Computed values

BiZn2VO6 (#62); DD-RSH-CAM with spin-orbit coupling; theoretical excess of the least direct gap over the band gap by DD-RSH-CAM: 0.00 eV
Li2NiW2O8 (#2); r²SCAN+U, with HSE06's ε∞; static dielectric constant: 13
double perovskite Ba2ErSbO6; r²SCAN0 (remark: without LO-TO splitting); highest zone-center phonon: 802 cm-1
columbite-(Mn) (manganese(II) niobate); DFT-HSE06 (remark: without scattering by spins); lattice thermal conductivity along a at 300 K by the Boltzmann equation in HSE06: 3.66 W/(m K); lattice thermal conductivity along b at 300 K by the Boltzmann equation in HSE06: 3.75 W/(m K); lattice thermal conductivity along c at 300 K by the Boltzmann equation in HSE06: 6.17 W/(m K); mean lattice thermal conductivity with one isotope of each element at 300 K by the Boltzmann equation in HSE06: 4.54 W/(m K); lattice thermal conductivity in its best direction at 300 K by the Boltzmann equation in HSE06: 6.17 W/(m K)